Calculated properties

crystal  space group  case  functional  remark  result
the aqueous cleavage of the Si-O bond of Si(OSiH3)(CH3)2-OSiH3 (a cluster model of a low-k organosilicate) by H2F3⁻  -  3 further explicit waters, etchant at 1 mol/L, associative path  r2SCAN-D4/SMD//B3LYP-D4  this method missed its lab check; the change with temperature is unreliable; a lower path may exist  log10 of the Eyring rate constant per bond (s⁻¹) at 80 °C and 1 M etchant 0.7
polar orthorhombic HfO2 (Pca2₁) with N on 3.12% of anion sites, charge-compensated by vacancies on 1.56% of O sites  -  epitaxial (111) film, in-plane biaxial strain of -2%, Hf32O61N2 supercell  r2SCAN+rVV10  -  mean displacement of the anions along the polar axis from the cubic fluorite positions 0.281 Å
H3PO4-mediated Si–N bond breaking with H3O⁺ participation in the Si(NHSiH3)2(NH2)-NHSiH3 cluster model of SiN_x in aqueous media  -  microsolvated by 3 additional H2O, c(preassociated etchant) = 1 mol/L, associative path  ωB97M-V/C-PCM//B3LYP-D4  this method missed its lab check  Gibbs free energy of association of the separated reactants into the reactant complex at 25 °C -28.9 kJ mol⁻¹; activation free energy from the separated reactants to the first transition state (Si–O bond formation) at 25 °C 28.4 kJ mol⁻¹; free-energy difference at 25 °C (first intermediate, an adduct, minus separated reactants) -14.0 kJ mol⁻¹; Gibbs free energy of the second transition state (H transfer) relative to the separated reactants at 25 °C -4.2 kJ mol⁻¹; Gibbs free energy of the second intermediate (adduct) relative to the separated reactants at 25 °C -38.3 kJ mol⁻¹; ΔG(TS3, Si–N cleavage) vs. separated reactants at 25 °C -20.0 kJ mol⁻¹
gas-phase oxidative addition Ir(hfac)(CO)2 + CH3CH2I → Ir(C2H5)(hfac)I(CO)2  -  hfac: hexafluoroacetylacetonate  transition-state theory with Eckart tunneling on PBE0-D3(BJ)//ωB97X-D3(BJ)  the same calculation in ωB97M-V missed its lab check on rates; may be far slower at low pressure; backside and radical paths weren't searched  log10(k∞/cm³ molecule⁻¹ s⁻¹) at 100 °C -34.8; log10(k∞/cm³ molecule⁻¹ s⁻¹) at 200 °C -30.7; log10(k∞/cm³ molecule⁻¹ s⁻¹) at 300 °C -28.0; log10(k∞/cm³ molecule⁻¹ s⁻¹) at 400 °C -26.0
low-cristobalite SiO2(101) carrying 4.9 single (Q³) SiOH groups per 100 Å²  -  reaction O-SiH2(NEt2)* + NH3 → O-SiH(NH2)(NEt2)* + H2 (co-reactant's ligand exchange; following O-H* + SiH2(NEt2)2 → O-SiH2(NEt2)* + HNEt2; the grafted Si is bonded to one O of the surface), 1.63 nm² surface cell  r2SCAN+rVV10  -  highest occupied level of the slab relative to the vacuum level before the reaction -6.24 eV; lowest unoccupied orbital energy of the unreacted slab on the vacuum scale -1.05 eV; transition-state shift in the cell's outward dipole with respect to the surface before the reaction step 0.02 e Å
α-aluminum(III) oxide  -  Tc incorporated on the Al sublattice (TcAl), most stable geometry for each charge state  DD-r2SCAN  the supercell may bias an open shell's anisotropy; not checked against measurements  algebraically smallest eigenvalue of Pij, the elastic dipole tensor, in the 0 charge state (positive if the crystal expands) 11.9 eV; second-largest principal component of the elastic dipole tensor for charge state 0 (positive if the defect expands the lattice) 13.7 eV; P1 in the 0 charge state (elastic dipole principal values ordered P1 ≥ P2 ≥ P3, positive for dilatation of the crystal) 14.7 eV
monoclinic hafnium(IV) oxide  P2_1/c  Fe interstitial (Fe_i), total magnetization (μB): 3 for q = +3, 4 for q = +2  HISS  a lower electronic state was found; such barriers missed their lab check, and real ones can be far lower  classical thermal barrier for electron capture from the 1D configuration-coordinate model, starting charge state +3 1.40 eV; Marcus barrier for electron capture in charge state +3 1.48 eV
shorted thin-film capacitor of wurtzite-structured Al0.67Sc0.33N(0001) with Ti-terminated TiN(111) as top and bottom electrodes  -  8 cation planes thick, ordered alloy with zigzag chains of the rarer cation, rock-salt TiN strained to fit the film, abrupt single-domain model, with 1 N removed and 1 O added for each outermost cation at its top interface, polarized away from the top interface  HSE06 band edges on the r2SCAN+rVV10 line-up  this method missed its lab check; the electrode is strained by up to 5.6%  Φn (P pointing away from the interface) 1.42 eV; electron SBH at the interface on the head side of the polarization vector 2.11 eV; hole barrier height for polarization directed away from the interface 2.90 eV; hole injection barrier at the electrode to which the polarization points 2.20 eV